{"formula": "Rb2Cu2Si8O19", "sg": "P21/m", "xc": "r2SCAN+U", "EFG Vzz (Cu) [×10²¹ V/m²]": -10.2, "Cu-site field-gradient asymmetry parameter": 0.02, "Cu NQCC (absolute value) [MHz]": 54.4, "frequency of the uppermost Cu NQR line [MHz]": 27.2}